* RhZn2 (Cmcm, orthorhombic): r²SCAN unscreened plasma energy of free electrons 5.20 eV, least unscreened plasma energy over polarisations 4.18 eV, lowest plasmon 14.97 eV, plasmonic quality −ε1/ε2 at 633 nm 0.19, sunlight absorbed by an opaque piece 42 %, daylight through a 10 nm film 27 %
* ScHfPt4Al2 (P-6m2, hexagonal): r²SCAN unscreened plasma energy of free electrons 4.51 eV, least unscreened plasma energy over polarisations 2.99 eV, lowest plasmon 13.86 eV, sunlight absorbed by an opaque piece 48 %, daylight through a 10 nm film 36 %, width of hyperbolic range 0.00 eV
* Y3Mg2AgAu2In (Amm2): r²SCAN unscreened plasma energy of free electrons 3.73 eV, least unscreened plasma energy over polarisations 2.82 eV, lowest plasmon 12.09 eV, plasmonic quality −ε1/ε2 at 633 nm 0.28, sunlight absorbed by an opaque piece 39 %, daylight through a 10 nm film 26 %
* BaRh4B (P6/mmm, hexagonal): r²SCAN unscreened plasma energy of free electrons 3.40 eV, least unscreened plasma energy over polarisations 3.29 eV, plasmonic quality −ε1/ε2 at 633 nm 0.25, sunlight absorbed by an opaque piece 37 %, daylight through a 10 nm film 20 %, width of hyperbolic range 0.00 eV
* LaSc2Zr (R3m, rhombohedral): r²SCAN unscreened plasma energy of free electrons 3.14 eV, least unscreened plasma energy over polarisations 2.09 eV, lowest plasmon 12.62 eV, plasmonic quality −ε1/ε2 at 633 nm 0.28, sunlight absorbed by an opaque piece 35 %, daylight through a 10 nm film 21 %
* HfRhCuZn (I-4m2, tetragonal): r²SCAN unscreened plasma energy of free electrons 2.51 eV, least unscreened plasma energy over polarisations 1.45 eV, lowest plasmon 14.21 eV, sunlight absorbed by an opaque piece 45 %, daylight through a 10 nm film 22 %, width of hyperbolic range 0.00 eV
* LiAu2Zn2 (C2/m, monoclinic): r²SCAN unscreened plasma energy of free electrons 7.73 eV, least unscreened plasma energy over polarisations 7.21 eV, lowest plasmon 9.52 eV, plasmonic quality −ε1/ε2 at 633 nm 1.2, sunlight absorbed by an opaque piece 23 %, daylight through a 10 nm film 27 %
* ZrRh5In2 (I4/mmm, tetragonal): r²SCAN unscreened plasma energy of free electrons 2.80 eV, least unscreened plasma energy over polarisations 2.06 eV, lowest plasmon 11.64 eV, plasmonic quality −ε1/ε2 at 633 nm 0.15, sunlight absorbed by an opaque piece 37 %, daylight through a 10 nm film 17 %
* SnNbS2 (P-6m2, hexagonal): r²SCAN unscreened plasma energy of free electrons 3.89 eV, least unscreened plasma energy over polarisations 1.95 eV, lowest plasmon 19.65 eV, sunlight absorbed by an opaque piece 52 %, daylight through a 10 nm film 32 %, width of hyperbolic range 0.22 eV
* Pd6CuBi (P4/mmm, tetragonal): r²SCAN unscreened plasma energy of free electrons 3.57 eV, least unscreened plasma energy over polarisations 3.16 eV, plasmonic quality −ε1/ε2 at 633 nm 0.30, sunlight absorbed by an opaque piece 35 %, daylight through a 10 nm film 18 %, width of hyperbolic range 0.00 eV
* LaRuIrSi2 (I-4m2, tetragonal): r²SCAN unscreened plasma energy of free electrons 4.26 eV, least unscreened plasma energy over polarisations 3.37 eV, lowest plasmon 15.50 eV, sunlight absorbed by an opaque piece 50 %, daylight through a 10 nm film 30 %, width of hyperbolic range 0.00 eV
* ZrTi2NiIr2Al3 (Amm2): r²SCAN unscreened plasma energy of free electrons 1.55 eV, least unscreened plasma energy over polarisations 0.79 eV, lowest plasmon 16.52 eV, sunlight absorbed by an opaque piece 43 %, daylight through a 10 nm film 20 %, width of hyperbolic range 0.00 eV
* ZrZnIn2 (P4/mmm, tetragonal): r²SCAN unscreened plasma energy of free electrons 5.27 eV, lowest plasmon 13.20 eV, sunlight absorbed by an opaque piece 45 %, daylight through a 10 nm film 14 %, width of hyperbolic range 0.00 eV, mean interband ε2 from 800 to 2500 nm 12
* ZrNb2Mo2 (Cmcm): r²SCAN unscreened plasma energy of free electrons 6.21 eV, least unscreened plasma energy over polarisations 5.44 eV, lowest plasmon 11.39 eV, plasmonic quality −ε1/ε2 at 633 nm 0.17, sunlight absorbed by an opaque piece 33 %, daylight through a 10 nm film 18 %
* Sc6ZrSn (P4/mmm): r²SCAN unscreened plasma energy of free electrons 1.97 eV, lowest plasmon 13.94 eV, plasmonic quality −ε1/ε2 at 633 nm 0.21, sunlight absorbed by an opaque piece 43 %, daylight through a 10 nm film 30 %, mean interband ε2 from 800 to 2500 nm 39
* fluorite-type lutetium dihydride (Fm-3m, cubic): r²SCAN unscreened plasma energy of free electrons 5.28 eV, lowest plasmon 1.82 eV, interband onset 2.37 eV, width of clear window above plasmon 0.55 eV, sunlight absorbed by an opaque piece 44 %, daylight through a 10 nm film 87 %